Computed values

According to ωB97M-V without VV10//ωB97X-D3(BJ), gaseous Te(tBu)2 (name: bis(tert-butyl)tellurium) has a magnitude of the dipole moment of 1.41 D.

At the scalar-relativistic r2SCAN level, an isolated neutral Be–Ru atom pair (lowest state identified, negative values mean the ruthenium end is negative) shows a dipole moment μ at an interatomic distance of 0.9 Å of 2.74 D, a dipole moment μ at an interatomic distance of 1 Å of 2.39 D, a dipole moment μ at an interatomic distance of 1.1 Å of 0.58 D, a dipole moment μ at an interatomic distance of 1.2 Å of 1.30 D, a dipole moment μ at an interatomic distance of 1.3 Å of 1.13 D and a dipole moment μ at an interatomic distance of 1.4 Å of 1.33 D.

According to ωB97M-V without VV10//ωB97X-D3(BJ), gaseous Mo(C2H4)(CO)4 (name: tetracarbonyl(ethylene)molybdenum) has a magnitude of the dipole moment of 3.79 D.

At the scalar-relativistic r2SCAN level, an isolated neutral F–Ba atom pair (lowest state identified, negative values mean the barium end is negative) shows a dipole moment μ at an interatomic distance of 1.1 Å of -1.84 D, a dipole moment μ at an interatomic distance of 1.2 Å of -2.41 D, a dipole moment μ at an interatomic distance of 1.3 Å of -2.51 D, a dipole moment μ at an interatomic distance of 1.4 Å of -2.20 D, a dipole moment μ at an interatomic distance of 1.5 Å of -1.65 D and a dipole moment μ at an interatomic distance of 1.6 Å of -0.99 D.

According to PBE0-D3(BJ), gaseous Ti(N(CH3)2)2Cl2 has a μD of 4.33 D, a highest occupied molecular orbital energy of -6.96 eV, a computed frontier orbital energy gap of 5.05 eV, a zero-point energy (ZPE) of 437.5 kJ mol⁻¹ and a standard-state entropy at 298 K of 497 J/(mol K).

According to ωB97M-V without VV10//ωB97X-D3(BJ), gaseous In(OAc)2 (name: bis(acetato)indium) has a magnitude of the dipole moment of 0.60 D.

According to ωB97M-V without VV10//ωB97X-D3(BJ), gaseous B(NH3) (name: ammineboron) has a magnitude of the dipole moment of 6.08 D.

According to ωB97M-V without VV10//ωB97X-D3(BJ), gaseous AlI (name: aluminium monoiodide) has a magnitude of the dipole moment of 1.98 D.

According to rev-vdW-DF2, gaseous Ru(C5Me5)(C5H7N2) (C5H7N2 has SMILES Cc1cc(C)[n-]n1) (from the crystal with space group P212121, 4 formula units per primitive cell) has a net dipole moment of 3.80 D, a lowest harmonic frequency of 10 cm⁻¹, an average Ru-N bond distance of 2.170 Å and an average Ru-C bond distance of 2.180 Å.

At the ωB97X-D3(BJ) level, gaseous SiCl(CH2)(CH3)2 shows a permanent electric dipole moment (μ) of 2.28 D.

According to scalar-relativistic r2SCAN, an isolated neutral Al–Xe atom pair (lowest state identified, negative values mean the xenon end is negative) has a dipole moment μ at an interatomic distance of 0.6 Å of 3.06 D, a dipole moment μ at an interatomic distance of 0.7 Å of 3.31 D, a dipole moment μ at an interatomic distance of 0.8 Å of 4.54 D, a dipole moment μ at an interatomic distance of 0.9 Å of 5.00 D, a dipole moment μ at an interatomic distance of 1 Å of 5.07 D and a dipole moment μ at an interatomic distance of 1.1 Å of 4.96 D.

At the PBE0-D3(BJ) level, gaseous Cr(PF3)3 (remark: a ground state's spin is unsure) shows a magnitude of the dipole moment of 1.69 D, a highest occupied molecular orbital (HOMO) energy of -5.49 eV, a computed E_LUMO − E_HOMO of 2.57 eV, a zero-point energy (ZPE) of 79.9 kJ mol⁻¹, a S° at T = 298 K of 565 J/(mol K) and a harmonic wavenumber of the strongest infrared band of 838 cm⁻¹.

At the scalar-relativistic r2SCAN level, an isolated pair of neutral O and Rh atoms (lowest electronic state found, positive if the Rh end is positive) shows a dipole moment μ at an interatomic distance of 0.45 Å of -0.45 D, a dipole moment μ at an interatomic distance of 0.5 Å of -1.16 D, a dipole moment μ at an interatomic distance of 0.6 Å of -3.15 D, a dipole moment μ at an interatomic distance of 0.7 Å of -3.38 D, a dipole moment μ at an interatomic distance of 0.8 Å of -3.59 D and a dipole moment μ at an interatomic distance of 0.9 Å of -3.61 D.

According to scalar-relativistic r2SCAN, an isolated pair of neutral Be and Cr atoms (lowest electronic state found, positive if the Cr end is positive) has a dipole moment μ at an interatomic distance of 0.3 Å of 2.15 D, a dipole moment μ at an interatomic distance of 0.35 Å of 2.16 D, a dipole moment μ at an interatomic distance of 0.4 Å of 2.14 D, a dipole moment μ at an interatomic distance of 0.45 Å of 2.17 D, a dipole moment μ at an interatomic distance of 0.5 Å of 2.27 D and a dipole moment μ at an interatomic distance of 0.6 Å of 2.57 D.

At the scalar-relativistic r2SCAN level, an isolated pair of neutral K and Ga atoms (lowest electronic state found, positive if the Ga end is positive) shows a dipole moment μ at an interatomic distance of 0.2 Å of 0.33 D, a dipole moment μ at an interatomic distance of 0.25 Å of 0.08 D, a dipole moment μ at an interatomic distance of 0.3 Å of -1.54 D, a dipole moment μ at an interatomic distance of 0.35 Å of -3.07 D, a dipole moment μ at an interatomic distance of 0.4 Å of -4.96 D and a dipole moment μ at an interatomic distance of 0.45 Å of -6.40 D.

According to PBE0-D3(BJ), gaseous [Sr(acac)2]2 (acac: acetylacetonato) has a magnitude of the dipole moment of 2.52 D, a highest occupied molecular orbital (HOMO) energy of -6.26 eV, a computed E_LUMO − E_HOMO of 5.18 eV, a zero-point energy (ZPE) of 1177.2 kJ mol⁻¹, a S° at T = 298 K of 985 J/(mol K) and a harmonic wavenumber of the strongest infrared band of 1576 cm⁻¹.

At the ωB97M-V without VV10//ωB97X-D3(BJ) level, gaseous BH3(NMe3) (name: trihydrido(trimethylamine)boron) shows a magnitude of the dipole moment of 4.97 D.

According to PBE0-D3(BJ), gaseous Ti(OMe)4(py) (py: pyridine) has a magnitude of the dipole moment of 3.69 D, a highest occupied molecular orbital (HOMO) energy of -7.06 eV, a computed E_LUMO − E_HOMO of 5.67 eV, a zero-point energy (ZPE) of 676.7 kJ mol⁻¹, a S° at T = 298 K of 626 J/(mol K) and a harmonic wavenumber of the strongest infrared band of 1149 cm⁻¹.

According to PBE0-D3(BJ), gaseous H2 has a μD of 0.00 D, a highest occupied molecular orbital energy of -11.97 eV, a computed frontier orbital energy gap of 12.27 eV, a zero-point energy (ZPE) of 26.3 kJ mol⁻¹ and a standard-state entropy at 298 K of 130 J/(mol K).

At the ωB97X-D3(BJ) level, gaseous Mo(HCOO)(OH)F2 shows a permanent electric dipole moment (μ) of 4.22 D.

At the ωB97M-V without VV10//ωB97X-D3(BJ) level, gaseous Te(iPr)Cl (name: chloro(isopropyl)tellurium) shows a magnitude of the dipole moment of 2.80 D.

According to scalar-relativistic r2SCAN, an isolated neutral Mo–Sn atom pair (lowest state identified, negative values mean the tin end is negative) has a dipole moment μ at an interatomic distance of 0.35 Å of -1.13 D, a dipole moment μ at an interatomic distance of 0.4 Å of -2.63 D, a dipole moment μ at an interatomic distance of 0.45 Å of -3.41 D, a dipole moment μ at an interatomic distance of 0.5 Å of -3.78 D, a dipole moment μ at an interatomic distance of 0.6 Å of -5.23 D and a dipole moment μ at an interatomic distance of 0.7 Å of -4.95 D.

According to rev-vdW-DF2, gaseous In(C7H9O2)3 (C7H9O2 has SMILES CC(=O)C1=C([O-])CCC1) (from the crystal with space group P21/c, 4 formula units per primitive cell, hypothetical packing copied from the Al analogue) has a net dipole moment of 0.57 D and an average In-O bond distance of 2.167 Å.

According to scalar-relativistic r2SCAN, an isolated neutral K–Ni atom pair (lowest state identified, negative values mean the nickel end is negative) has a dipole moment μ at an interatomic distance of 0.2 Å of 1.15 D, a dipole moment μ at an interatomic distance of 0.25 Å of -4.30 D, a dipole moment μ at an interatomic distance of 0.3 Å of -4.13 D, a dipole moment μ at an interatomic distance of 0.35 Å of -4.26 D, a dipole moment μ at an interatomic distance of 0.4 Å of -4.38 D and a dipole moment μ at an interatomic distance of 0.45 Å of -2.10 D.

According to ωB97X-D3(BJ), gaseous RhH2Cl3 (remark: a species has a lower, rearranged form) has a permanent electric dipole moment (μ) of 2.30 D.

At the PBE0-D3(BJ) level, gaseous TeHEt shows a magnitude of the dipole moment of 1.43 D, a highest occupied molecular orbital (HOMO) energy of -6.07 eV, a computed E_LUMO − E_HOMO of 5.31 eV, a zero-point energy (ZPE) of 188.6 kJ mol⁻¹, a S° at T = 298 K of 315 J/(mol K) and a harmonic wavenumber of the strongest infrared band of 2144 cm⁻¹.

According to ωB97M-V without VV10//ωB97X-D3(BJ), gaseous SbMe2(NCO) (name: (isocyanato)dimethylantimony) has a magnitude of the dipole moment of 3.90 D.

At the PBE0-D3(BJ) level, gaseous ZnCl(NHiPr) shows a magnitude of the dipole moment of 2.70 D, a highest occupied molecular orbital (HOMO) energy of -6.62 eV, a computed E_LUMO − E_HOMO of 5.81 eV, a zero-point energy (ZPE) of 291.8 kJ mol⁻¹, a S° at T = 298 K of 389 J/(mol K) and a harmonic wavenumber of the strongest infrared band of 3111 cm⁻¹.

At the PBE0-D3(BJ) level, gaseous AlH(CH3)2 shows a μD of 0.67 D, a highest occupied molecular orbital energy of -7.76 eV, a computed frontier orbital energy gap of 6.90 eV, a zero-point energy (ZPE) of 201.6 kJ mol⁻¹ and a standard-state entropy at 298 K of 318 J/(mol K).

At the PBE0-D3(BJ) level, gaseous RuHI2 shows a magnitude of the dipole moment of 0.51 D, a highest occupied molecular orbital (HOMO) energy of -7.38 eV, a computed E_LUMO − E_HOMO of 3.34 eV, a zero-point energy (ZPE) of 19.0 kJ mol⁻¹, a S° at T = 298 K of 353 J/(mol K) and a harmonic wavenumber of the strongest infrared band of 278 cm⁻¹.

At the ωB97M-V without VV10//ωB97X-D3(BJ) level, gaseous SiH2ClBr (name: bromochlorosilane) shows a magnitude of the dipole moment of 1.13 D and an isotropic static electronic polarizability of 9.15 Å^3.

At the PBE0-D3(BJ) level, gaseous GeF2 shows a magnitude of the dipole moment of 2.60 D, a highest occupied molecular orbital (HOMO) energy of -9.11 eV, a computed E_LUMO − E_HOMO of 6.49 eV, a zero-point energy (ZPE) of 9.6 kJ mol⁻¹, a S° at T = 298 K of 271 J/(mol K) and a harmonic wavenumber of the strongest infrared band of 658 cm⁻¹.